Tl2MnPdF6 in P4/mmm, tetragonal | r²SCAN+U fit to orders, Monte Carlo | T_N from exchange constants fitted to spin-configuration energies 575 K
LiFeO2 in P2_1, monoclinic, transition: Néel | r²SCAN+U fit to orders, Monte Carlo | T_N from exchange constants fitted to spin-configuration energies 657 K; vs experimental value: LiFeO2 (β (Q_II), tetragonal): Néel temperature 42 K